First-principles data

Crystal; Symmetry; Theory; Elastic constant (C11) [GPa]; Elastic constant (C12) [GPa]; Elastic constant (C13) [GPa]; Elastic constant (C33) [GPa]; Elastic constant (C44) [GPa]; Elastic constant (C15) [GPa]
AgMgAlF6; P-31c; r²SCAN; 125; 65.5; 41.1; 57.3; 15.7; 6.4